Simulation summary

Q: What does r²SCAN give for Ta₅Mo [P2/m]?
A: The absorption of a small sphere in water (400 to 700 nm) is 15 μm²/μm³ and the absorption of a small sphere in water (700 to 1350 nm) is 5.1 μm²/μm³.

Q: What does r²SCAN give for Cu₂Au₄Zn₅ [P2/m]?
A: The absorption of a small sphere in water (400 to 700 nm) is 17 μm²/μm³ and the absorption of a small sphere in water (700 to 1350 nm) is 4.5 μm²/μm³.

Task: estimate the r²SCAN result for Rh4Sb [I4/m].
Answer: absorption of a small sphere in water (400 to 700 nm) 12 μm²/μm³ and absorption of a small sphere in water (700 to 1350 nm) 2.6 μm²/μm³

Task: estimate the r²SCAN result for TiWAs₄ [Cm].
Answer: absorption of a small sphere in water (400 to 700 nm) 7.5 μm²/μm³ and absorption of a small sphere in water (700 to 1350 nm) 2.6 μm²/μm³

Task: estimate the r²SCAN result for La2Pt4GeSb3 [P-4m2].
Answer: absorption of a small sphere in water (400 to 700 nm) 16 μm²/μm³ and absorption of a small sphere in water (700 to 1350 nm) 7.3 μm²/μm³

Task: estimate the r2SCAN+rVV10 result for Ag₃ThI₂Br₆ [C2/m].
Answer: absorption of a small sphere in water (400 to 700 nm) 1.7 μm²/μm³ and absorption of a small sphere in water (700 to 1350 nm) 5.6 μm²/μm³

Task: estimate the r²SCAN result for Hf₃Co₂ [Immm].
Answer: absorption of a small sphere in water (400 to 700 nm) 13 μm²/μm³ and absorption of a small sphere in water (700 to 1350 nm) 4.4 μm²/μm³

Task: estimate the r²SCAN result for Ca₂RhAl₃ [P6₃/mmc].
Answer: absorption of a small sphere in water (400 to 700 nm) 18 μm²/μm³ and absorption of a small sphere in water (700 to 1350 nm) 6.1 μm²/μm³

Task: estimate the r²SCAN result for Ba₂CuGa₇ [P4mm].
Answer: absorption of a small sphere in water (400 to 700 nm) 14 μm²/μm³ and absorption of a small sphere in water (700 to 1350 nm) 5.9 μm²/μm³

Task: estimate the r²SCAN result for Nb₂MnSi₃ [P6₃/mmc].
Answer: absorption of a small sphere in water (400 to 700 nm) 8.0 μm²/μm³ and absorption of a small sphere in water (700 to 1350 nm) 4.1 μm²/μm³

Task: estimate the r²SCAN result for CaAg₂Au₈ [C2/m].
Answer: absorption of a small sphere in water (400 to 700 nm) 30 μm²/μm³ and absorption of a small sphere in water (700 to 1350 nm) 2.5 μm²/μm³

Q: What does r²SCAN give for Sc4AgZn3 [R-3m]?
A: The absorption of a small sphere in water (400 to 700 nm) is 20 μm²/μm³ and the absorption of a small sphere in water (700 to 1350 nm) is 9.3 μm²/μm³.

Task: estimate the r²SCAN result for La2Pd4GaAs3 [P-4m2].
Answer: absorption of a small sphere in water (400 to 700 nm) 20 μm²/μm³ and absorption of a small sphere in water (700 to 1350 nm) 8.2 μm²/μm³

Q: What does r²SCAN give for Ca₂Ir₂AlSn₃ [Cm]?
A: The absorption of a small sphere in water (400 to 700 nm) is 18 μm²/μm³ and the absorption of a small sphere in water (700 to 1350 nm) is 7.1 μm²/μm³.

Q: What does r²SCAN give for La₂Ga₃Al [Fmmm]?
A: The absorption of a small sphere in water (400 to 700 nm) is 14 μm²/μm³ and the absorption of a small sphere in water (700 to 1350 nm) is 5.0 μm²/μm³.

Task: estimate the r²SCAN result for LaIrPdSn2 [P21/m].
Answer: absorption of a small sphere in water (400 to 700 nm) 23 μm²/μm³ and absorption of a small sphere in water (700 to 1350 nm) 6.7 μm²/μm³

Q: What does r²SCAN give for Y₂CuSi₃ [P6/mmm]?
A: The absorption of a small sphere in water (400 to 700 nm) is 16 μm²/μm³ and the absorption of a small sphere in water (700 to 1350 nm) is 4.3 μm²/μm³.

Task: estimate the r²SCAN result for Ag₁₂GaSn₃ [P4/mmm].
Answer: absorption of a small sphere in water (400 to 700 nm) 21 μm²/μm³ and absorption of a small sphere in water (700 to 1350 nm) 1.7 μm²/μm³

Task: estimate the r²SCAN result for ScHfPt [Pnma].
Answer: absorption of a small sphere in water (400 to 700 nm) 15 μm²/μm³ and absorption of a small sphere in water (700 to 1350 nm) 5.4 μm²/μm³

Task: estimate the r2SCAN+rVV10 result for Ba₂VSe₅ [Cm].
Answer: absorption of a small sphere in water (400 to 700 nm) 15 μm²/μm³ and absorption of a small sphere in water (700 to 1350 nm) 4.7 μm²/μm³

Task: estimate the r²SCAN result for CaZrPd2 [P4/mmm].
Answer: absorption of a small sphere in water (400 to 700 nm) 28 μm²/μm³ and absorption of a small sphere in water (700 to 1350 nm) 5.4 μm²/μm³

Q: What does r²SCAN give for CoNi2InB [P4/mmm]?
A: The absorption of a small sphere in water (400 to 700 nm) is 21 μm²/μm³ and the absorption of a small sphere in water (700 to 1350 nm) is 6.3 μm²/μm³.

Task: estimate the r²SCAN result for Mg₁₄NiZn [Amm2].
Answer: absorption of a small sphere in water (400 to 700 nm) 5.8 μm²/μm³ and absorption of a small sphere in water (700 to 1350 nm) 1.7 μm²/μm³

Q: What does r²SCAN give for Ba₂MgAu₄Sn₃ [P4̄m2]?
A: The absorption of a small sphere in water (400 to 700 nm) is 20 μm²/μm³ and the absorption of a small sphere in water (700 to 1350 nm) is 7.0 μm²/μm³.

Task: estimate the r²SCAN result for Y₅S₄ [R3̄m].
Answer: absorption of a small sphere in water (400 to 700 nm) 50 μm²/μm³ and absorption of a small sphere in water (700 to 1350 nm) 5.4 μm²/μm³

Task: estimate the r²SCAN result for YAuGa₅ [P4/mmm].
Answer: absorption of a small sphere in water (400 to 700 nm) 12 μm²/μm³ and absorption of a small sphere in water (700 to 1350 nm) 3.6 μm²/μm³

Task: estimate the r²SCAN result for Ca₂AlGe₂ [C2/m].
Answer: absorption of a small sphere in water (400 to 700 nm) 10 μm²/μm³ and absorption of a small sphere in water (700 to 1350 nm) 4.6 μm²/μm³

Q: What does r²SCAN give for Sc2RuPt3Si4 [P-4m2]?
A: The absorption of a small sphere in water (400 to 700 nm) is 15 μm²/μm³ and the absorption of a small sphere in water (700 to 1350 nm) is 6.0 μm²/μm³.

Q: What does r²SCAN give for Ag₇Te₂S₂ [C2/m]?
A: The absorption of a small sphere in water (400 to 700 nm) is 9.1 μm²/μm³ and the absorption of a small sphere in water (700 to 1350 nm) is 8.5 μm²/μm³.

Task: estimate the r²SCAN result for Ni₂CuAl [I4/mmm].
Answer: absorption of a small sphere in water (400 to 700 nm) 22 μm²/μm³ and absorption of a small sphere in water (700 to 1350 nm) 4.8 μm²/μm³

Q: What does r²SCAN give for La₂Pt₆SiB [I4mm]?
A: The absorption of a small sphere in water (400 to 700 nm) is 14 μm²/μm³ and the absorption of a small sphere in water (700 to 1350 nm) is 3.8 μm²/μm³.

Task: estimate the r²SCAN result for Sc₄RhCu₂Ag [R3̄m].
Answer: absorption of a small sphere in water (400 to 700 nm) 25 μm²/μm³ and absorption of a small sphere in water (700 to 1350 nm) 8.1 μm²/μm³